According to r2SCAN, BaY2F8 [I222] has an incompressibility of 97 GPa.
At the r2SCAN level, Zn5Se4S [R3m] shows an incompressibility of 67 GPa.
At the r²SCAN+U+rVV10 level, Ni(OH)2 [P-3m1] shows an incompressibility of 73 GPa. Experiment gives it a bulk modulus of 88 GPa.
At the r2SCAN level, Ca2H3Br [P-3m1] shows an incompressibility of 45 GPa.
At the r2SCAN level, Tl2Te3 [C2/c] shows an incompressibility of 22 GPa.
According to r2SCAN, Ti5CoSe10 [P-1] has an incompressibility of 50 GPa.
According to r²SCAN+rVV10, InSbS2 [R-3m] has an incompressibility of 67 GPa.
At the r2SCAN level, Nb5Sr2O9 [P4/mmm] shows an incompressibility of 198 GPa.